Calculated properties

simmonsite (AlF$_6$LiNa$_2$); G0W0 from r²SCAN; computed excess of the least direct gap over the band gap by G0W0, before the exciton: 0.00 eV
orthorhombic HSSi [Fdd2, No. 43]; G0W0 from r²SCAN; computed excess of the least direct gap over the band gap by G0W0, before the exciton: 0.07 eV
hexagonal perovskite Ba$_5$Nb$_4$O$_{15}$; G0W0 from r²SCAN; computed excess of the least direct gap over the band gap by G0W0, before the exciton: 0.00 eV
rhombohedral BaMg$_2$Mo$_3$O$_{12}$ [R$\bar{3}$c, No. 167]; G0W0 from r²SCAN; computed excess of the least direct gap over the band gap by G0W0, before the exciton: 0.02 eV
orthorhombic Br$_3$Cs$_2$Na [Pmmm, No. 47]; G0W0 from r²SCAN; computed excess of the least direct gap over the band gap by G0W0, before the exciton: 0.01 eV
barite-type CaO$_4$S; G0W0 from r²SCAN; computed excess of the least direct gap over the band gap by G0W0, before the exciton: 0.03 eV
BaHfS3 [Pnma]; G0W0 from r²SCAN; computed excess of the least direct gap over the band gap by G0W0, before the exciton: 0.00 eV
orthorhombic AsH$_2$KO$_4$; G0W0 from r²SCAN; computed excess of the least direct gap over the band gap by G0W0, before the exciton: 0.00 eV
tetragonal Be$_2$CaN$_2$ [I4/mcm, No. 140]; G0W0 from r²SCAN; computed excess of the least direct gap over the band gap by G0W0, before the exciton: 0.02 eV
orthorhombic InLiSe$_4$Zn$_2$ [Pmn2$_1$, No. 31]; G0W0 from r²SCAN; computed excess of the least direct gap over the band gap by G0W0, before the exciton: 0.00 eV
Mg7Si2O8(OH)6 [P63]; G0W0 from r²SCAN; computed excess of the least direct gap over the band gap by G0W0, before the exciton: 0.12 eV
orthorhombic Cs$_3$Er$_2$Sb$_3$ [Cmcm, No. 63]; G0W0 from r²SCAN (remark: 4f levels left out); computed excess of the least direct gap over the band gap by G0W0, before the exciton: 0.05 eV
rocksalt OSr; G0W0 from r²SCAN; computed excess of the least direct gap over the band gap by G0W0, before the exciton: 0.13 eV
SrBe2(PO4)2 [P-3]; G0W0 from r²SCAN; computed excess of the least direct gap over the band gap by G0W0, before the exciton: 0.22 eV
rhombohedral Al$_3$F$_{12}$K$_2$Li [R$\bar{3}$m, No. 166]; G0W0 from r²SCAN; computed excess of the least direct gap over the band gap by G0W0, before the exciton: 0.22 eV
orthorhombic AsKO$_3$ [Pbcn, No. 60]; G0W0 from r²SCAN; computed excess of the least direct gap over the band gap by G0W0, before the exciton: 0.00 eV